Task: estimate the r2SCAN result for YbYS3 [Cmcm].
Answer: electron effective mass mn* (density of states) 10 m_e, effective density of states in the conduction band at room temperature 7.9e+20 cm^-3, splitting between the lowest CB and the next like-spin CB 0.00 eV, effective mass of a hole (m*h) 2.0 m_e, valence-band density-of-states effective mass 3.4 m_e and valence band effective density of states Nv at room temperature 1.6e+20 cm^-3